Within HSE06+rVV10 on r2SCAN+rVV10 geometries, single Cu atom on freestanding 1H-WSe2 monolayer with one Se vacancy in the top Se layer (remark: the same calculation in r2SCAN+rVV10 missed its lab check; the path crosses beside the opening) is found to have a transition-state energy for penetration relative to the free atom of 1.01 eV and an energy at the top of the pass-through path measured from the adatom state on the pristine monolayer of 1.93 eV.